DFT results

When As on O's site in wurtzite ZnO in P63mc (net spin 1 μB at charge +4 and 0 μB at charge +3) is calculated with HISS (remark: it has rearranged away from the named sites; one charge is never the lowest (negative U); the same atoms are lower as another defect; an unsure charge correction), the offset ΔQ of the potential energy curve minima for charge states +4 and +3 is 3.61 amu^½ Å and the largest atomic displacement between the +4 and +3 charge states is 0.24 Å.
We ran DD-r2SCAN on a fluorine dopant on an oxygen site next to a carbon dopant on an oxygen site in α-quartz silicon(IV) oxide in P3_221 (N↑ − N↓ equivalent to 0 μB at q = +3 and 1 μB at q = +2) (remark: one charge is never the lowest (negative U); the pair isn't bound at some charges; an unsure charge correction) and found that its offset ΔQ of the potential energy curve minima for charge states +3 and +2 is 1.96 amu^½ Å and its largest atomic displacement between the +3 and +2 charge states is 0.16 Å.
When an aluminum dopant on a hafnium site next to an aluminum dopant on a hafnium site in monoclinic hafnium(IV) oxide (total spin moment of 0 μB in the 0 charge state and 1 μB in the -1 charge state, with a metastable structure in the -1 charge state) is calculated with HISS (remark: one charge is never the lowest (negative U)), the offset ΔQ of the potential energy curve minima for charge states 0 and -1 is 5.73 amu^½ Å and the largest atomic displacement between the 0 and -1 charge states is 0.64 Å.
We ran HSE06 on a vacancy on the oxygen sublattice next to a carbon dopant on an oxygen site in α-aluminum(III) oxide in R-3c (total spin moment of 1 μB in the -1 charge state and 0 μB in the -2 charge state, with a metastable structure in the -1 charge state) and found that its offset ΔQ of the potential energy curve minima for charge states -1 and -2 is 1.63 amu^½ Å and its largest atomic displacement between the -1 and -2 charge states is 0.17 Å.
We ran r2SCAN on fluorine at an interstitial site next to antisite silicon on the carbon sublattice in 4H-carborundum (C_k site, net magnetic moment 0 μB when the charge is +3 and 1 μB when it is +2) (remark: one charge is never the lowest (negative U)) and found that its offset ΔQ of the potential energy curve minima for charge states +3 and +2 is 3.50 amu^½ Å and its largest atomic displacement between the +3 and +2 charge states is 0.39 Å.
We ran HSE06 on an iron dopant on an aluminum site in AlN (aluminium nitride) (N↑ − N↓ equivalent to 4 μB at q = +1 and 5 μB at q = 0) and found that its offset ΔQ of the potential energy curve minima for charge states +1 and 0 is 0.92 amu^½ Å and its largest atomic displacement between the +1 and 0 charge states is 0.10 Å.
We ran HSE06 on a zinc dopant on a gallium site next to a cadmium dopant on a gallium site in GaN (gallium mononitride) (total spin moment of 1 μB in the -1 charge state and 0 μB in the -2 charge state, with a metastable structure in the -2 charge state) (remark: the pair isn't bound at some charges) and found that its offset ΔQ of the potential energy curve minima for charge states -1 and -2 is 1.31 amu^½ Å and its largest atomic displacement between the -1 and -2 charge states is 0.07 Å.
We ran DD-r2SCAN on a fluorine dopant on an oxygen site in Si2N2O (disilicon dinitride oxide) in Cmc2_1 (N↑ − N↓ equivalent to 0 μB at q = +1 and 1 μB at q = 0) (remark: one charge is never the lowest (negative U)) and found that its offset ΔQ of the potential energy curve minima for charge states +1 and 0 is 5.59 amu^½ Å and its largest atomic displacement between the +1 and 0 charge states is 0.97 Å.
We ran HSE06 on a substitutional gallium atom next to a substitutional gold atom in Si (elemental silicon) (N↑ − N↓ equivalent to 1 μB at q = +1 and 2 μB at q = 0) (remark: the spin is unsure) and found that its offset ΔQ of the potential energy curve minima for charge states +1 and 0 is 1.71 amu^½ Å and its largest atomic displacement between the +1 and 0 charge states is 0.09 Å.
We ran r2SCAN on Ir on Ga's site in zinc-blende GaAs in F-43m (net spin 2 μB at charge 0 and 3 μB at charge -1) (remark: the spin is unsure) and found that its offset ΔQ of the potential energy curve minima for charge states 0 and -1 is 2.18 amu^½ Å and its largest atomic displacement between the 0 and -1 charge states is 0.08 Å.
We ran DD-r2SCAN on a silicon-vacancy complex in Ge (germanium) (N↑ − N↓ equivalent to 1 μB at q = -1 and 2 μB at q = -2) (remark: the spin is unsure; the pair isn't bound at some charges) and found that its offset ΔQ of the potential energy curve minima for charge states -1 and -2 is 1.92 amu^½ Å and its largest atomic displacement between the -1 and -2 charge states is 0.10 Å.
We ran HSE06 on P on Si's site next to P on Si's site in β-Si3N4 in P63/m (net spin 1 μB at charge +1 and 0 μB at charge 0, in a metastable form at charge +1) (remark: it has rearranged away from the named sites; one charge is never the lowest (negative U)) and found that its offset ΔQ of the potential energy curve minima for charge states +1 and 0 is 2.18 amu^½ Å and its largest atomic displacement between the +1 and 0 charge states is 0.36 Å.
When a carbon dopant on a sulfur site in tungstenite (tungsten(IV) sulfide) in P6_3/mmc (N↑ − N↓ equivalent to 0 μB at q = 0 and 1 μB at q = -1) is calculated with HISS, the offset ΔQ of the potential energy curve minima for charge states 0 and -1 is 1.00 amu^½ Å and the largest atomic displacement between the 0 and -1 charge states is 0.12 Å.
When a palladium dopant on a zirconium site in monoclinic zirconium(IV) oxide (total spin moment of 2 μB in the +2 charge state and 1 μB in the +1 charge state, with a metastable structure in the +2 charge state) is calculated with HSE06 (remark: the same atoms are lower as another defect), the offset ΔQ of the potential energy curve minima for charge states +2 and +1 is 2.55 amu^½ Å and the largest atomic displacement between the +2 and +1 charge states is 0.15 Å.
We ran HSE06 on Zn on Hf's site near the interface of amorphous HfO2 on amorphous InGa3Zn2O8 (2.5 Å into the amorphous HfO2 from interface 2, at a site bonded to 6 O) (remark: one site in one model; includes a wider rearrangement of the stack; involves a charge at which the stack's own anions bond to each other; not converged with the cell's size; this method missed its lab check; includes rebonding) and found that its total mass-weighted displacement, 0/-2 is 21.1 amu^½ Å.
We ran r2SCAN on a vacancy on the gallium sublattice next to a hafnium dopant on a gallium site in monoclinic gallium sesquioxide (Ga sites with 4 O ligands, mean bond length 1.84 Å, and 4 O ligands, mean bond length 1.84 Å, net spin moment 1 μB when the charge is -1 and 0 μB when it is -2, metastable geometry at charge -1) (remark: it has rearranged away from the named sites; one charge is never the lowest (negative U)) and found that its offset ΔQ of the potential energy curve minima for charge states -1 and -2 is 2.35 amu^½ Å and its largest atomic displacement between the -1 and -2 charge states is 0.12 Å.
When Se on O's site in bixbyite In2O3 in Ia-3 (net spin 0 μB at charge +4 and 1 μB at charge +3) is calculated with HSE06 (remark: it has rearranged away from the named sites; one charge is never the lowest (negative U)), the offset ΔQ of the potential energy curve minima for charge states +4 and +3 is 5.35 amu^½ Å and the largest atomic displacement between the +4 and +3 charge states is 0.39 Å.
When a Ga-site vacancy close to the SiO2/GaN(1-100) interface (z = 0.6 Å into GaN, with z = 0 at interface 2, site surrounded by 3 N and 1 O nearest neighbours) is calculated with HSE06 (remark: one site in one model; includes a wider rearrangement of the stack; not converged with the cell's size; this method missed its lab check; includes rebonding), the total mass-weighted displacement, 0/-3 is 25.3 amu^½ Å.
When a mercury dopant on a gallium site in GaP (gallium monophosphide) (N↑ − N↓ equivalent to 1 μB at q = 0 and 0 μB at q = -1) is calculated with HSE06 (remark: depends on the cell's size), the offset ΔQ of the potential energy curve minima for charge states 0 and -1 is 1.20 amu^½ Å and the largest atomic displacement between the 0 and -1 charge states is 0.05 Å.
We ran DD-r2SCAN on Al on Ga's site next to Li on Zn's site in InGaZnO4 in P2/m (with its cations ordered, net spin 1 μB at charge 0 and 0 μB at charge -1) (remark: the pair isn't bound at some charges) and found that its offset ΔQ of the potential energy curve minima for charge states 0 and -1 is 2.58 amu^½ Å and its largest atomic displacement between the 0 and -1 charge states is 0.15 Å.
We ran HSE06 on an interface-adjacent O interstitial in the Al2SiO5/GaN(0001) heterostructure (0.0 Å into the amorphous Al2SiO5 from interface 2, the N face, (000-1), of GaN against Al2SiO5, bonded to 1 Al + 3 Ga at charge +2, bonded to 1 Ga + 2 Si at charge -2) (remark: one site in one model; includes a wider rearrangement of the stack; the defect moves or rebonds away from this site; its depth differs with its charge; this method missed its lab check; includes rebonding) and found that its total mass-weighted displacement, +2/0 is 22.7 amu^½ Å.
When antisite selenium on the zinc sublattice in ZnSe (zinc monoselenide) (N↑ − N↓ equivalent to 0 μB at q = +2 and 1 μB at q = +1) is calculated with HSE06, the offset ΔQ of the potential energy curve minima for charge states +2 and +1 is 5.30 amu^½ Å and the largest atomic displacement between the +2 and +1 charge states is 0.51 Å.
When a silver dopant on a gallium site in CuAu-type In0.5Ga0.5As (N↑ − N↓ equivalent to 1 μB at q = -1 and 0 μB at q = -2) is calculated with DD-r2SCAN, the offset ΔQ of the potential energy curve minima for charge states -1 and -2 is 2.17 amu^½ Å and the largest atomic displacement between the -1 and -2 charge states is 0.07 Å.
When a tantalum dopant on a hafnium site in ordered Hf0.5Zr0.5O2 in Pc (N↑ − N↓ equivalent to 1 μB at q = -2 and 0 μB at q = -3) is calculated with r2SCAN (remark: one charge is never the lowest (negative U)), the offset ΔQ of the potential energy curve minima for charge states -2 and -3 is 8.12 amu^½ Å and the largest atomic displacement between the -2 and -3 charge states is 0.49 Å.